Calculated properties

r²SCAN run on U2Co3Si (P63/mmc), +2.4% (0001) biaxial strain finished: net magnetization = 0.43 μB per atom
PBEsol+DMFT run on La4CuO7 (C2/m) finished: maximum dynamically screened moment of a d shell in the paramagnetic state = 0.100 μ_B, maximum equal-time d-shell moment = 0.742 μ_B, quasiparticle mass enhancement factor m*/m_b = 1.408
DFT-LDA run on Ir4Ni3Ga (I4/mmm) (remark: doubtful: it includes the strain energy of another functional's geometry) finished: formation energy from the elements = -0.02 eV atom⁻¹
OFR2 run on ZrNiGa (P63/mmc) finished: N(E) within ~0.2 eV of E_F = 0.932 states/eV per atom
GGA-PBEsol run on SnGa2GeP4 (Fmm2) finished: formation energy from the elements = -0.08 eV atom⁻¹
r²SCAN run on CoCu6 (R-3m) finished: N(E) within ~0.2 eV of E_F = 0.382 states/eV per atom, spin polarisation of the electronic states near the Fermi level = -26.83 %, maximum atom-resolved spin moment = 1.874 μ_B
r²SCAN run on ZnAl2HfN4 (Pm) (remark: doubtful) finished: hole effective mass m_h* harmonically averaged over directions = 3.725 mₑ
RPA@r2SCAN run on TiV4 (Fmmm) (remark: doubtful: it includes the strain energy of another functional's geometry) finished: formation energy from the elements = 0.08 eV atom⁻¹